Simulation summary

Compound & Symmetry & Case & Theory & Remark & Density of states within about 0.2 eV of the Fermi level [states/eV per atom] \\
\hline
Zr₂S₂SeTe & Pm & 2D slab, 1 layer & PBE+D3(BJ) & doubtful & 0.126 \\